Calculated properties

harmonic transition-state theory on r2SCAN+rVV10//rev-vdW-DF2 gives the reaction Ni(CH2CHCH2)2* → Ni(CH2CHCH2)(CH2CHCH)* + H* on Ni/Si-terminated NiSi(111) (remark: the same calculation in rev-vdW-DF2 missed its lab check on barriers) a log10 of the forward rate constant in s⁻¹ (200 °C) of 1.6, a log10 of the forward rate constant in s⁻¹ (300 °C) of 3.6, a log10 of the forward rate constant in s⁻¹ (400 °C) of 5.0, a log10 of the backward rate constant in s⁻¹ (300 °C, per site at unit coverages) of -5.3 and a log10 of the reaction probability per collision from the gas (300 °C) of 0.0.